| Compound | Space group | Theory | Remark | Formation energy [eV/atom] |
|---|---|---|---|---|
| ZnCuAl intermetallic | #40 | PET-MAD-S 1.6 (machine-learned potential) | doubtful: it relaxed to a cell whose proportions differ from the given one's by over 8% | -0.09 |
| MgAl2SnO6 (magnesium aluminum tin oxide) | #146 | MACE-MPA-0 (machine-learned potential) | - | -2.66 |
| BeCd3S2Te2 | #42 | r2SCAN | - | -0.67 |
| Cu2PbTe3 (copper lead telluride) | #44 | PBEsol | - | -0.04 |
| MgLaCu2Al intermetallic | #119 | vdW-DF3-opt2 | - | -0.27 |
| ScTiP2 (scandium titanium phosphide) | #141 | r2SCAN+SOC | - | -1.44 |
| CsPbBiF6 (cesium lead bismuth fluoride) | #149 | r2SCAN+D3(BJ) | doubtful: it includes the strain energy of another functional's geometry | -2.58 |
| AlGa3GeO8 | Cm | r2SCAN | - | -2.26 |
| WNbS2Se2 | #187 | SCAN | doubtful: it includes the strain energy of another functional's geometry | -0.81 |
| CsCaCO3F | #187 | r2SCAN | - | -2.57 |
| Sb2Te2SeS | P-1 | vdW-DF3-opt2 | - | -0.14 |
| SrCu2Se2 (strontium copper selenide) | #164 | HSE06 | - | -1.05 |
| Cr2InB (chromium indium boride) | #194 | HSE06 | doubtful | 0.39 |
| MgSb2 (magnesium antimonide) | #98 | HSE06 | - | -0.26 |
| VW2N3 (vanadium tungsten nitride) | #155 | LAK | - | -0.56 |
| CaAgAl6 intermetallic | #123 | PBEsol+D3(BJ) | doubtful: it includes the strain energy of another functional's geometry | -0.10 |
| ScNaS2 | R-3m | HSE06 | - | -1.94 |
| TiOsCoGa intermetallic | #216 | SevenNet-0 (machine-learned potential) | - | -0.48 |
| MgCd5HfO8 | Immm | PBEsol | - | -1.70 |
| Nb2PbC (niobium lead carbide) | #194 | r2SCAN+rVV10 | - | -0.40 |
| MoTiCN | #10 | r2SCAN | - | -0.84 |
| Al3InSnO8 (aluminum indium tin oxide) | #8 | LDA | doubtful: it includes the strain energy of another functional's geometry | -2.78 |
| Cs2TaOI4Br | #107 | r2SCAN+D3(BJ)-ATM | - | -1.71 |
| Rh2InSn3 | Fmm2 | TPSS | doubtful: it includes the strain energy of another functional's geometry | -0.46 |